DFT results

a calculation of effective masses (r²SCAN on HSE06's structure, without spin-orbit coupling) predicts that wurtzite MgTe [P63mc] has a splitting between the spin-up and spin-down conduction band minima of 0.00 eV, an energy separation to the next conduction band at the CBM of 0.41 eV, a smallest energy separation to the next band among states near the valence band maximum of 0.00 eV, a lowest hole effective mass in any crystal direction of 0.95 m_0, a largest principal effective mass of holes of 1.75 m_0 and an energy separation between the VBM and the opposite-spin valence band edge of 0.00 eV.
a calculation of effective masses (r²SCAN on HSE06's structure, without spin-orbit coupling) gives monoclinic Ba7W4O19 [C2/m, #12] a splitting between the spin-up and spin-down conduction band minima of 0.00 eV, an energy separation to the next conduction band at the CBM of 0.12 eV, a smallest energy separation to the next band among states near the valence band maximum of 0.00 eV, a lowest hole effective mass in any crystal direction of 6.35 m_0, a largest principal effective mass of holes of 27.99 m_0 and an energy separation between the VBM and the opposite-spin valence band edge of 0.00 eV.
a calculation of effective masses (r²SCAN on HSE06's structure, without spin-orbit coupling) predicts that Zn8Se7S [F-43m] has a splitting between the spin-up and spin-down conduction band minima of 0.00 eV, an energy separation to the next conduction band at the CBM of 1.16 eV, a smallest energy separation to the next band among states near the valence band maximum of 0.00 eV, a lowest hole effective mass in any crystal direction of 0.68 m_0, a largest principal effective mass of holes of 0.68 m_0 and an energy separation between the VBM and the opposite-spin valence band edge of 0.00 eV.
a calculation of effective masses (r²SCAN on HSE06's structure, without spin-orbit coupling) gives orthorhombic ordered Ga0.2Al0.8Sb [Imm2, #44] a splitting between the spin-up and spin-down conduction band minima of 0.00 eV, an energy separation to the next conduction band at the CBM of 0.47 eV, a smallest energy separation to the next band among states near the valence band maximum of 0.00 eV, a lowest hole effective mass in any crystal direction of 0.34 m_0, a largest principal effective mass of holes of 0.40 m_0 and an energy separation between the VBM and the opposite-spin valence band edge of 0.00 eV.
a calculation of effective masses (r²SCAN on HSE06's structure, without spin-orbit coupling) gives monoclinic ordered In0.25Al0.75N [Cm, #8] a splitting between the spin-up and spin-down conduction band minima of 0.00 eV, an energy separation to the next conduction band at the CBM of 2.18 eV, a smallest energy separation to the next band among states near the valence band maximum of 0.14 eV, a lowest hole effective mass in any crystal direction of 0.62 m_0, a largest principal effective mass of holes of 40.51 m_0 and an energy separation between the VBM and the opposite-spin valence band edge of 0.00 eV.
a calculation of effective masses (r²SCAN on HSE06's structure, without spin-orbit coupling) gives xenotime-type LuAsO4 a splitting between the spin-up and spin-down conduction band minima of 0.00 eV, an energy separation to the next conduction band at the CBM of 2.22 eV, a smallest energy separation to the next band among states near the valence band maximum of 0.00 eV, a lowest hole effective mass in any crystal direction of 2.88 m_0, a largest principal effective mass of holes of 5.31 m_0 and an energy separation between the VBM and the opposite-spin valence band edge of 0.00 eV.
a calculation of effective masses (r²SCAN on HSE06's structure, without spin-orbit coupling) predicts that orthorhombic InAl2N3 [Cmc21, #36] has a splitting between the spin-up and spin-down conduction band minima of 0.00 eV, an energy separation to the next conduction band at the CBM of 2.41 eV, a smallest energy separation to the next band among states near the valence band maximum of 0.00 eV, a lowest hole effective mass in any crystal direction of 0.83 m_0, a largest principal effective mass of holes of 2.92 m_0 and an energy separation between the VBM and the opposite-spin valence band edge of 0.00 eV.
a calculation of effective masses (r²SCAN on HSE06's structure, without spin-orbit coupling) predicts that α-SnWO4 has a splitting between the spin-up and spin-down conduction band minima of 0.00 eV, an energy separation to the next conduction band at the CBM of 0.05 eV, a smallest energy separation to the next band among states near the valence band maximum of 0.00 eV, a lowest hole effective mass in any crystal direction of 2.48 m_0, a largest principal effective mass of holes of 4.71 m_0 and an energy separation between the VBM and the opposite-spin valence band edge of 0.00 eV.
a calculation of effective masses (r²SCAN on HSE06's structure, without spin-orbit coupling) predicts that tetragonal BaBi2Ta2O9 [I4/mmm, #139] has a splitting between the spin-up and spin-down conduction band minima of 0.00 eV, an energy separation to the next conduction band at the CBM of 0.11 eV, a smallest energy separation to the next band among states near the valence band maximum of 0.00 eV, a lowest hole effective mass in any crystal direction of 1.85 m_0, an energy separation between the VBM and the opposite-spin valence band edge of 0.00 eV and a VB1–VB2 splitting at the VBM of 0.02 eV.